Computed values

| compound | theory | phonon-limited temperature coefficient of resistivity α (r2SCAN, 300 K) [% per K] |
|---|---|---|
| NiAs-type LaI | r2SCAN meta-GGA | 0.34 |